Computed values

Q: What does PBE0-D3(BJ)/SMD//B3LYP-D4 give for the aqueous cleavage of the Si-Ge bond of SiH2(GeH3)-GeH3 (a cluster model of SiGe) by water (1 further explicit water, in pure water, direct path with no adduct) (remark: this method missed its lab check; ωB97M-V's barriers for Ge and SiGe are far above those from measured etch rates)?
A: The Δ‡G at 25 °C (greatest increase from the reactants or any preceding local minimum) is 141.6 kJ mol⁻¹ and the decadic logarithm of the Eyring–Polanyi rate per bond in s⁻¹ at 25 °C in neat water is -12.0.

Task: estimate the r²SCAN on HSE06 geometries result for Mg on Hf's site next to Ta on Hf's site in monoclinic HfO2 in P21/c (charge -2, spin 1/2, about C1 symmetry, nucleus: Hf with 7 O at 2.06 to 2.24 Å, 3.44 Å from the atom with the most spin) (remark: hardly checked against measurements for such a metal; the isotropic part lacks core polarization).
Answer: isotropic hyperfine coupling constant of ¹⁷⁷Hf 10.3 MHz and axial part (A∥ − A_iso)/2 of the ¹⁷⁷Hf hyperfine tensor 0.50 MHz

Q: What does r²SCAN give for an O atom (bonded to 3 In and 1 Ga; 3.14 Å from the defect) at interstitial H (charge -1; as a hydroxyl; nearest metals In at 2.3 Å, In at 2.4 Å, In at 2.7 Å, In at 2.9 Å and In at 2.9 Å) in amorphous In-Ga-O with In:Ga = 3:1 (remark: such values missed their lab check; a learned potential made the glass; metals trap two of the electrons, and in HSE06 such forms are almost never as stable as charge +1)?
A: The ¹⁷O quadrupolar coupling constant C_Q is 2.83 MHz and the asymmetry parameter of the nuclear quadrupole interaction is 0.84.

Task: estimate the rev-vdW-DF2//r²SCAN+rVV10 result for Ta(NMe2)5 adsorbed on fluorinated wurtzite ZnO(10-10), with 11.9 F per nm² (coverage 0.50 per nm², intact) (remark: not checked against measurements; the gap nearly closes, so it's sensitive to the cell and method; the surface is metastable, as it has a lower form; a bond of the surface opens).
Answer: adsorption energy E_ads (negative = exothermic) -1.91 eV

Q: What does r²SCAN give for antipolar orthorhombic (Pbca) HfO2 with Gd on 6.25% of the cation sites and compensating vacancies on 1.56% of the O sites (clamped to the polar phase's (111) plane at -1% biaxial strain, in its own lowest orientation, one quasi-random Hf30Gd2O63 cell) (remark: not checked against measurements)?
A: The total energy relative to the ferroelectric orthorhombic (Pca2_1) film is -13.5 meV per formula unit.

Task: estimate the HSE06 ΔSCF on r²SCAN+rVV10 geometries result for a surface Sn atom (bonded to 5 O, and to F of the adsorbate; 1.4 Å below the adsorbate-free surface's top heavy atom) beside reacted MoF6 (split into F5Mo (on O and Sn) and F (on Sn)) on bare rutile SnO2(110) (coverage 0.78 per nm²) (remark: its lab check passed, but had no case like this; other products may be lower).
Answer: XPS chemical shift of Sn 3d5/2 from the substrate component 0.09 eV

Task: estimate the HSE06 result for V_Si near the Al2O3/Si(001) interface (4.6 Å into the Si from interface 2, the lower (001) face of Si against Al2O3, at a site bonded to 4 Si) (remark: one site in one model; one charge is only metastable; a nearby site is lower; a lower state of another sort isn't counted; not converged with the cell's size; this method missed its lab check).
Answer: energy level above the valence band of silicon for a vertical change of charge state from -3 to -2 1.42 eV, structural relaxation energy after vertical charging, q = -3 to q = -2 0.06 eV and mass-weighted atomic displacement on charge capture or emission, ΔQ (-2/-3) 1.7 amu^½ Å

Task: estimate the r²SCAN result for an N-vacancy–2H complex near the interface of a Si3N4 overlayer on Si(001) (3.7 Å into the amorphous Si3N4 from interface 1) (remark: one site in one model; the passivant doesn't stay bonded at the defect; not checked against measurements).
Answer: total energy gain from adding 2 free H atoms, charge state +1 throughout 5.38 eV, E_bind (positive = bound) referenced to 2 H atoms in vacuum, E_F = E_V of Si 5.38 eV and binding energy w.r.t. 2 gas-phase H atoms (positive when bound), mid-gap Fermi level of Si 5.16 eV

Task: estimate the RPBE//r²SCAN+rVV10 result for the reaction F* + SiF3* → SiF4 (ligand's removal by a reducing agent's fragment; following SiF4 → SiF3* + F*; the grafted Si is bonded to one Pt of the surface) on clean platinum (111) surface (1.07 nm² cell) (remark: not checked against measurements; its electronic state is in doubt).
Answer: reaction energy including product desorption -1.56 eV and reaction energy ΔE before by-product desorption, products adsorbed 0.06 eV

Task: estimate the RPBE at r²SCAN's lattice result for the (Va_Mg + B_Mg) complex in B1 MgO (charge -1, Cs symmetry, local vibrational mode: the highest of 4) (remark: its lab check passed, but had no case like this).
Answer: harmonic frequency 1234 cm⁻¹

Q: What does optB88-vdW//rev-vdW-DF2 give for formation of cyclo[C(CHCH2)CHCHCHCH]* and H* from cyclo[C(CHCH3)CHCHCHCH]* on the Rh(100) facet (remark: not checked against measurements)?
A: The ΔE_rxn (species adsorbed separately) is -0.26 eV.

Q: What does RPBE//rev-vdW-DF2 give for the surface step Al(CH3)3* + CuCl* → Al(CH3)3Cl* + Cu* on the Al/Cu-terminated (001) surface of η2-CuAl, indexed with b < c < a (remark: this method puts whole depositions too far uphill)?
A: The ΔE_rxn (species adsorbed separately) is 0.33 eV.

Q: What does PBEsol ΔSCF on r²SCAN+rVV10 geometries give for a C atom (in C5H5Ru; bonded to H, 2 C and Ru; one of 5 alike) of the adsorbed product of the step RuCp2 → Ru(C5H5)* + C5H5* on pristine aluminum (111) substrate (coverage 0.91 per nm²) (remark: its lab check passed, but had no case like this; the product may have lower forms)?
A: The C 1s binding energy (referenced to the Fermi level, calibrated to one measured line) is 284.76 eV.

Task: estimate the HSE06 result for the (Na_Sr + Na_Sr) complex in tetragonal SrTiO3 in I4/mcm (charge -1, spin 1/2, about C1 symmetry, nucleus: O with 2 Ti at 1.90 to 1.98 Å and 2 Sr at 2.69 to 2.73 Å, 2.72 Å from the atom with the most spin, mean of 2 alike) (remark: this charge is never the stable one; some of the distortion may be the host's own).
Answer: isotropic part of the ¹⁷O hyperfine tensor -8.56 MHz, ¹⁷O anisotropic HFCC A_aniso (A∥ = A_iso + 2A_aniso) -8.93 MHz, integrated spin magnetization in the atom's Voronoi volume 0.051 electrons, s-projected spin magnetization within the atom's PAW sphere 0.001 electrons and spin-up minus spin-down p occupation in the atom's PAW sphere 0.047 electrons

Task: estimate the ωB97M-V/C-PCM//B3LYP-D4 result for the Ge(OH)2F-GeH3 + CH3COOOH reaction (aqueous Ge-Ge oxidation, cluster model of Ge) (3 further explicit waters, etchant at 1 mol/L, an alternative to the lowest path found, multistep oxidation) (remark: this method missed its lab check; probably too high, as this functional overestimates saddles with a long O-O bond; ωB97M-V's barriers for Ge and SiGe are far above those from measured etch rates).
Answer: Δ‡G at 25 °C (greatest increase from the reactants or any preceding local minimum) 109.1 kJ mol⁻¹

Task: estimate the PW6B95-D3(BJ)//ωB97X-D3(BJ) result for the protolytic elimination of CH4 from Ga(CH3)3 + HBr to form Ga(CH3)2Br in the gas phase.
Answer: enthalpy of reaction at 298 K -166.4 kJ mol⁻¹

Task: estimate the LC-ωPBE-D3(BJ)/SMD//B3LYP-D4 result for the breaking of the Hf-O bond by H3PO4(aq) in hafnium silicate modeled as the cluster Hf(OH)3-OSi(OH)3 (3 further explicit waters, etchant at 1 mol/L, a path on which the metal first binds the new group) (remark: this method missed its lab check; includes the metal's uptake of water; the metal may hold too few waters; forms with a further bridge, which can be much lower, were left out).
Answer: G(TS1) − G(separated reactants) for Hf–O formation at 25 °C -29.8 kJ mol⁻¹ and product-complex free energy at 25 °C, referenced to the free reactants -67.7 kJ mol⁻¹

Q: What does r²SCAN ΔSCF on r²SCAN+rVV10 geometries give for a C atom (in a molecule with no bond to the surface; bonded to O and Co; one of 2 alike) of intact adsorbed CoCp(CO)2 on hydroxyl-covered (0001) face of alpha-Al2O3 bearing 15.3 bridged OH groups per square nanometre (coverage 0.73 per nm²) (remark: not checked against measurements; less sure, as electrons probably drifted into a level that the hole pulls down)?
A: The core-level C 1s binding-energy shift (relative to C bonded to O and Co in gaseous CoCp(CO)2) is -0.70 eV and the final-state (screening) part of the C 1s shift (relative to C bonded to O and Co in gaseous CoCp(CO)2) is -0.83 eV.

Q: What does r²SCAN+rVV10//rev-vdW-DF2 give for gaseous Zr2(NMe2)8 in the saturated vapor over solid Zr2(NMe2)8 (molecular crystal, space group C2/c, 2 formula units per primitive cell, hypothetical packing copied from the Hf analogue) (remark: the same calculation in rev-vdW-DF2 missed its lab check on differences between like compounds; melting and decomposition are ignored; a very soft mode may overstate the entropy and pressure)?
A: The vapor mole fraction y_i at P_sat = 1 Torr is 4.3e-09.

Q: What does RPBE//r²SCAN+rVV10 give for the reaction In (adatom) + Si (top layer) → In (top layer) + Si (adatom) (an adatom's exchange into the top layer) on clean Si(001)-2×1 with +3.0% in-plane biaxial strain (2.51 nm² cell) (remark: not checked against measurements; a bare dimer is flat rather than buckled in some state; its electronic state is in doubt; on this stretched face a flat dimer may be lower)?
A: The energy change of the reaction is 0.96 eV and the ΔE_r to the product at the lowest-energy site found is 0.82 eV.

Q: What does r²SCAN give for B-substituted R3m InGaZnO4 (Zn-site fraction 6.25%, dopant density 7.7×10²⁰ cm⁻³) (crystal with Ga and Zn in separate layers, periodic array of neutral dopants, at the undoped r2SCAN lattice, site symmetry m, no spin-orbit coupling) (remark: not checked against measurements; another form is close in energy, and other methods may prefer it)?
A: The E_V(doped) − E_V(undoped) with the host cores aligned is -0.031 eV, the Bloch spectral weight of the VB edge is 79 %, the proportion of the VBM wavefunction residing on B is 0.0 %, the doping-induced conduction band edge shift (aligned at the host cores) is -0.046 eV, the band-unfolding weight of the CBM state is 98 % and the percentage contribution of boron to the conduction band minimum (CBM) is 0.3 %.

Q: What does PBEsol give for the band of the C-C stretch of CH2 bonded to C and Si (mixed with the rock of CH3 bonded to C; the higher in wavenumber of 2 such; one mode per cell) at the reacting site after the step N-H* + Si(nPr)(OMe)3 → N-Si(nPr)(OMe)2* + MeOH on β-Si3N4(0001) with 6.0 NH2/nm² and 6.0 NH/nm² (1.5 nm² cell) (remark: such values missed their lab check in r2SCAN+rVV10; the product may have lower forms)?
A: The harmonic vibrational frequency is 1064 cm⁻¹.

Q: What does LAK on r²SCAN geometries give for an O atom (bonded to 2 Ga and 1 Zn; 3.13 Å from the defect) at interstitial H (charge -1; as H on metal; nearest metals Zn at 1.6 Å, Zn at 1.7 Å, Ga at 2.8 Å, Ga at 3.3 Å and Zn at 3.4 Å) in amorphous Ga-Zn oxide (Ga:Zn = 1:1) (remark: such values missed their lab check; a learned potential made the glass; usually not the lowest form at this charge; includes a lasting rearrangement of the glass)?
A: The ¹⁷O quadrupolar coupling constant C_Q is 4.69 MHz.

Task: estimate the r²SCAN result for F on N's site next to a vacancy of Ga in wurtzite GaN in P63mc (in its lowest form at each charge) (remark: the spin is unsure; not checked against measurements).
Answer: V_rel (q = +1, E_F = VBM) 4.8 Å³, relaxation volume ΔV_rel of the +1 charge state, Fermi energy at the conduction band edge 10.5 Å³, gradient of formation energy against tensile biaxial strain, (001) plane, charge +1, p-type limit (E_F at VBM) -139 meV/%, lowest slope of formation energy vs. tensile strain among defect orientations, uniaxial stress along [100], charge +1, Fermi level at the valence band maximum -59 meV/% and maximum strain derivative of the defect formation energy over orientations, uniaxial tension along [100], charge state +1, Fermi level at the VBM -22 meV/%